Crystal & Space group & Method & Magnetization M [Bohr magnetons per atom] \\
\hline
K$_2$MnP$_2$S$_6$ & P2$_1$/c & r2SCAN+rVV10 & 0.00 \\
intermetallic ScIn & Cmcm & r²SCAN & 0.20 \\